Computed values

Within rev-vdW-DF2, the reaction Ru(CH3)Cp(CO)2* → Ru(CH2)Cp(CO)2* + H* on Ru(0001) precovered with 6.3 CH3 per nm² (supercell area of 1.59 nm²) (remark: the barrier may be too high, as the path starts above the reactants' lowest state; the layer rearranges into a higher form than its reference, and a lower one may exist; the search may have missed a lower arrangement of the layer) is found to have a carbon-hydrogen distance in the activated complex (bond being broken) of 1.47 angstrom, a ν‡ (magnitude of the imaginary frequency, fixed slab) of 737 cm-1, a Bader charge on the adsorbate in the transition state (net) of -0.98 e and a zero-point energy contribution to the forward activation barrier of -0.15 eV.
Within rev-vdW-DF2, the reaction Ir(cod)(Cp)* → Ir(cyclo[CCHCHCHCH])(cod)* + H* on Ir(211) precovered with 7.7 O per nm² (1.82 nm² cell, cod: 1,5-cyclooctadiene) (remark: the barrier may be too low, as DFT didn't follow the whole path) is found to have a carbon-hydrogen distance in the activated complex (bond being broken) of 1.44 angstrom, a ν‡ (magnitude of the imaginary frequency, fixed slab) of 655 cm-1, a Bader charge on the adsorbate in the transition state (net) of 0.59 e and a zero-point energy contribution to the forward activation barrier of -0.11 eV.
Within rev-vdW-DF2, the reaction Mo(C6H6)(CO)3* + O* → Mo(cyclo[CCHCHCHCHCH])(CO)3* + OH* on Mo(110) precovered with 9.1 O per nm² (supercell area of 1.75 nm²) (remark: the barrier may be far too high, as the path may not begin at the reactant's lowest pose) is found to have a carbon-hydrogen distance in the activated complex (bond being broken) of 1.51 angstrom, a H···O distance in the TS geometry (bond making) of 1.22 angstrom, a ν‡ (magnitude of the imaginary frequency, fixed slab) of 1467 cm-1, a Bader charge on the adsorbate in the transition state (net) of -2.60 e and a zero-point energy contribution to the forward activation barrier of -0.17 eV.
Within rev-vdW-DF2, *CH3CH2CH2 → *CH3CHCH2 + *H on NiAl(100) (Al-terminated) (remark: the barrier may be too low, as DFT didn't follow the whole path) is found to have a carbon-hydrogen distance in the activated complex (bond being broken) of 2.02 angstrom, a ν‡ (magnitude of the imaginary frequency, fixed slab) of 256 cm-1, a Bader charge on the adsorbate in the transition state (net) of -0.88 e and a zero-point energy contribution to the forward activation barrier of -0.16 eV.
the elementary step CHCCHCHO* + * → CHCCHCO* + H* on Rh(100) was studied in rev-vdW-DF2, where its carbon-hydrogen distance in the activated complex (bond being broken) equals 1.34 angstrom, its ν‡ (magnitude of the imaginary frequency, fixed slab) equals 85 cm-1, its Bader charge on the adsorbate in the transition state (net) equals -0.53 e and its zero-point energy contribution to the forward activation barrier equals -0.16 eV.
Within rev-vdW-DF2, the reaction CH2N* → HCN* + H* on Al/Cu-terminated η2-CuAl(001) (axes b < c < a) is found to have a carbon-hydrogen distance in the activated complex (bond being broken) of 1.53 angstrom, a ν‡ (magnitude of the imaginary frequency, fixed slab) of 805 cm-1, a Bader charge on the adsorbate in the transition state (net) of -1.70 e and a zero-point energy contribution to the forward activation barrier of -0.20 eV.
Within rev-vdW-DF2, the reaction ScCp2Cl* → Sc(cyclo[CCHCHCHCH])CpCl* + H* on Al/Sc-terminated Al3Sc(111) precovered with 6.9 CH3 per nm² (2.03 nm² cell) (remark: the barrier may be far too high, as the path may not begin at the reactant's lowest pose; the surface itself rearranges; the layer rearranges into a higher form than its reference, and a lower one may exist) is found to have a carbon-hydrogen distance in the activated complex (bond being broken) of 1.55 angstrom, a ν‡ (magnitude of the imaginary frequency, fixed slab) of 806 cm-1, a Bader charge on the adsorbate in the transition state (net) of -1.11 e and a zero-point energy contribution to the forward activation barrier of -0.20 eV.